DFT results

Crystal, Symmetry, Functional, Theoretical band gap [eV]
monoclinic Tl₂BiNpS₄, "P2/m, No. 10", HSE, 0.84
trigonal Th₂PaS₃, "P-3m1, No. 164", r²SCAN, 0.00
tetragonal LaRuRhSi₂, "I-4m2, No. 119", HSE, 0.00
AgAlSbS4, Imma, r²SCAN, 0.00
rhombohedral HgMn₄Br₈, "R-3m, No. 166", HSE, 3.16
La2Pd6Sb3, P-62m, r²SCAN, 0.00
trigonal NiGaAtO₆, "P-31c, No. 163", HSE, 1.80
monoclinic C₁₀H₁₆Cl₂N₄, "C2/c, No. 15", HSE, 5.63